Relaxed structures from a DFT study of the gas-phase oxidative addition CoCl2 + CH4 → CoH(CH3)Cl2

They can include metastable forms and fragments. Learned potentials proposed many of the starting structures.

A free molecule (1 C, 2 Cl, 1 Co and 4 H atoms, doublet), relaxed in ωB97X-D3(BJ):
8
pbc="F F F"
Co 0.422 -0.734 0.417
C -0.601 0.631 -0.444
H -1.56 0.123 -0.625
H -0.068 0.885 -1.367
H -0.677 1.459 0.269
Cl 1.067 -1.803 -1.246
Cl -0.238 -0.506 2.376
H 1.655 -0.056 0.622

The reactants' complex (1 C, 2 Cl, 1 Co and 4 H atoms, quartet), relaxed in ωB97X-D3(BJ):
8
pbc="F F F"
Co 0.707 0.58 1.284
Cl -0.738 0.034 2.752
Cl 2.427 1.343 0.281
C -0.471 -0.387 -0.862
H 0.074 -0.263 -1.805
H -0.709 0.616 -0.461
H 0.138 -1.016 -0.186
H -1.427 -0.908 -1.004
